First-principles data

Compound, Case, Method, Remark, Quadrupole coupling eQVzz/h of ²⁷Al [MHz], Net spin on the atom (in its Voronoi cell) [electrons]
sapphire (aluminium oxide), "Al self-interstitial (Al_i), charge -2, spin 1/2, about C3 symmetry, nucleus: Al with 6 O at 2.00 to 2.14 Å, 2.41 Å from the atom with the most spin", r2SCAN on HSE06 geometries, the state is in doubt, -13.5, 0.014